## NbSiC2 in P63mc
DFT-PBEsol results
remark: without LO-TO splitting
ω_max(Γ): 705 cm^-1

## IrCo2RuSi4 in Pm
DFT-PBEsol results
ΔHf: -0.6 eV/atom

## hexagonal Ni3Co3Al2 in P-6m2
vdW-DF2 results
V/N: 12 A^3/atom

## trigonal MoZr2C2N in P3m1
DFT-PBEsol results
D_calc: 7.546 g cm⁻³
mean nearest-neighbour distance: 2.236 Å
a: 3.218 Å
lattice parameter c: 7.765 Å
avg. NN distance at the Mo site (6 neighbors): 2.211 Å